DFT results

Compound & Symmetry & System & Functional & Remark & Formation energy [eV atom⁻¹] & observed \\
\hline
Ga2Mn2Si & P-3m1, #164 & - & LDA & - & -0.2 & - \\
V2Pd & Cmmm & - & GGA-PBEsol & - & -0.1 & - \\
Sb4Te3 & R-3m, #166 & - & optPBE-vdW & - & -0.1 & - \\
V2C & I4/mcm, #140 & - & MS-PBEl & doubtful: it includes the strain energy of another functional's geometry & -0.4 & V2C (phase not stated): formation enthalpy -147.4 kJ/mol \\
Mn3Fe3Co2Ni2 & P4mm & - & SOGGA & doubtful: it includes the strain energy of another functional's geometry & 0.0 & - \\
Rb2SbSeCl5 & I4mm, #107 & - & LAK & doubtful: it includes the strain energy of another functional's geometry & -1.4 & - \\
Ba3IrO5 & Immm & - & GGA-PBEsol & - & -2.1 & - \\
Al2SSeTe & Cm & - & LAK & doubtful: it includes the strain energy of another functional's geometry & -0.9 & - \\
AuAg9 & Pmmm, #47 & - & r2SCAN+SOC & - & 0.0 & - \\
Al2NbW3N2 & P3m1, #156 & - & RPA@r2SCAN & - & -0.2 & - \\
AgPd2Zn & P4/mmm & started as Cmmm & GGA-PBEsol & - & -0.3 & - \\
FeCoPtMn5 & Pmm2 & - & PET-OMat-S (machine-learned potential) & - & -0.1 & - \\
MgSnPbTe3 & Imm2, #44 & - & vdW-DF2 & - & -0.5 & - \\
ordered Sn0.5Ge0.5Sc2Se4 & R3m, #160 & - & AM05 & doubtful: it includes the strain energy of another functional's geometry & -1.2 & - \\
Sc2TiC2 & C2/m & - & GGA-PBEsol & - & -0.5 & - \\
ordered Cd0.75Zn0.25S0.75Te0.25 & P3m1, #156 & - & LDA & doubtful: it includes the strain energy of another functional's geometry & -0.6 & - \\
PtCoIr2Si2 & P3m1, #156 & - & GGA-PBEsol & - & -0.4 & - \\
Mn2CrMgB4 & Pmmm, #47 & - & SevenNet-l3i5 (machine-learned potential) & - & -0.4 & - \\
ordered In0.2Ga0.8As0.8Sb0.2 & Cm, #8 & - & SevenNet-l3i5 (machine-learned potential) & - & -0.3 & - \\
CuCoAlIr & P3m1, #156 & - & GGA-PBEsol & - & -0.1 & - \\
PbCd3S4 & Pm-3m, #221 & - & HSE & - & -0.5 & - \\
ZnCd2Mg3Se6 & P-4m2, #115 & - & r²SCAN & - & -1.1 & - \\
Cs4TaNb3N8 & P-4 & - & GGA-PBEsol & - & -0.9 & - \\
Pd2ZrPb3 & Fmm2 & - & r²SCAN & - & -0.2 & - \\